DFT results

Compound	Symmetry	Functional	Remark	ΔE_f [eV per atom]
Cd4Au4InSn3	P-43m	r2SCAN	-	-0.2
CuSnO3	R-3	PBEsol	-	-1.2
Pb2CdSnTe4	P2/m	SG4	-	-0.3
W2V2S5Se3	P3m1	MS-PBEl	doubtful: it includes the strain energy of another functional's geometry	-0.7
ordered Sb2Se1.5Te1.5	Immm	r2SCAN	-	0.0
ordered Hf0.75Zr0.25O2	P-42m	MACE-MPA-0 (machine-learned potential)	doubtful: this method may have relaxed the cell to another structure than the given one	-3.6
TaRuAu	I4mm	LDA	doubtful: it includes the strain energy of another functional's geometry	-0.2
V2Co	I4/mcm	PET-OMat-S (machine-learned potential)	-	-0.1
Cs8Ag3AuBi4	C2/m	PET-OMAD-S (machine-learned potential)	-	-0.3
Sc2TaNbPd12	I4/mmm	PBEsol	-	-0.7
Zr2Ni2In	Cmmm	PBEsol	-	-0.5
Nb3V3IrAu	R3	HSE06	-	-0.3
Ni5Co3Cu3	Cm	PBEsol	-	0.1
Au2AgCuIn	R3m	PBEsol	-	0.1
Sc5PS4	Immm	PBEsol	-	-2.0
Mg2Cd2SeTe3	Amm2	HSE06	-	-0.9
Ca3Cu7MgZn	R-3m	r2SCAN	-	-0.1
AgCu2Al	P4mm	HSE06	doubtful: it includes the strain energy of another functional's geometry	-0.1
In3AsSb2	Cmc21	HSE06	doubtful: it includes the strain energy of another functional's geometry	0.0
Ti4SiCN	Cmc21	vdW-DF3-opt2	doubtful: it includes the strain energy of another functional's geometry	-1.2
Mg4RhPd2Au	R-3m	PET-OMat-S (machine-learned potential)	-	-0.6
CoPd2Ge7Sb	P1	HSE06	doubtful: it includes the strain energy of another functional's geometry	0.0
Mn3Fe3Co	R3m	PET-OMat-S (machine-learned potential)	not the ground state	0.1
Au2GeSb	R-3m	LDA	doubtful: it includes the strain energy of another functional's geometry	0.0